Simulation summary

crystal, symmetry, system, theory, remark, ΔEf [eV per atom], lab value
Ga5In2P7, "R3m, #160", -, r²SCAN, -, -0.4, -
VTe5, "Cmcm, #63", -, r2SCAN+rVV10, -, -0.2, -
CaCu5-type Ni5La, -, -, SevenNet-0 (machine-learned potential), -, -0.3, "formation enthalpy -161.4 kJ/mol (298 K, Al solution calorimetry)"
NiFeZr4, "I422, #97", -, HSE, -, 0.0, -
CaSr2BaTe4, "P2/m, #10", -, WC, -, -1.8, -
Ta3CrW2C3, P3m1, -, HSE, -, -0.3, -
Ni2LaGe2, "I4/mmm, #139", -, rVV10, -, -0.6, -
Zn3MgSe2Te2, "Cmmm, #65", -, r²SCAN, -, -0.5, -
Ni8Pt, "I4/mmm, #139", FM, HSE, doubtful: it includes the strain energy of another functional's geometry, -0.1, -
CuSrF4, "I4/mcm, #140", -, r²SCAN, -, -3.1, -
SnIn3Cu8, "R3m, #160", -, r2SCAN+SOC, -, 0.0, -
RuZr6Si2, "P-62m, #189", -, DFT-LDA, -, -0.6, -
WCo3, P4/mmm, -, MACE-MPA-0 (machine-learned potential), -, 0.1, -
GeSeTe, "P1, #1", -, HSE06+D3(BJ), doubtful: it includes the strain energy of another functional's geometry, -0.1, -
RhCu2, Cmcm, -, AM05, -, 0.1, -
NiSeTe, P213, -, PET-OMat-S (machine-learned potential), -, -0.2, -
AlGaRh2Fe2Ti2, "P-4m2, #115", -, r²SCAN, -, -0.7, -
CdMg2SSe2, Imm2, -, MACE-MPA-0 (machine-learned potential), -, -1.1, -
MgSc2HfO, P4/mmm, -, r²SCAN, -, -1.2, -
Ni2OCl2, I41/amd, -, GGA-PBEsol, -, -0.7, -
C12H8AgN5S3, C2, -, vdW-DF, doubtful: it includes the strain energy of another functional's geometry, 0.1, -
Ta2W3Ru4, P-3m1, -, BEEF-vdW, -, 0.0, -
PbCr2MnSe6, "R3, #146", -, rSCAN, doubtful: it includes the strain energy of another functional's geometry, -0.6, -
Al2Pt3Mg3, "Immm, #71", -, r²SCAN, -, -0.8, -
HgLi2SiS2Se2, "Aem2, #39", -, PBEsol+D3, doubtful: it includes the strain energy of another functional's geometry, -0.9, -
SrAg3, Pmmn, -, HSE, -, -0.2, -
AgNi, "Pmma, #51", -, GGA-PBEsol, -, 0.3, -
Ga2HgAu, "Cmcm, #63", -, r²SCAN, -, 0.0, -
Hf4AuHgC2, P-6m2, -, GGA-PBEsol, -, -0.7, -
Sn4CuLiTiHf, "Pmm2, #25", -, rSCAN, doubtful: it includes the strain energy of another functional's geometry, -0.2, -
GaTlHf4N2, "P-6m2, #187", -, GGA-PBEsol, -, -1.2, -
W5Ti3, "Im-3m, #229", -, MACE-MPA-0 (machine-learned potential), -, 0.0, -